- α-cristobalite SiO2(101) slab terminated by 4.9 single Si–OH groups per nm² of surface, etch step (*CH2)2(*O)SiF + H2O(g) → (*CH2)2SiF(OH) + *OH (H2O breaking the Si-O back bond; CH2 in place of two of the site's O neighbours), cell area 1.63 nm²: r2SCAN+rVV10 (remark: not checked against measurements) ΔE_ads prior to reaction (< 0 when bound) -0.71 eV, relative energy of the product (separated reactants = 0) 0.28 eV, relative energy of the product at the best site found (separated reactants as zero) 0.22 eV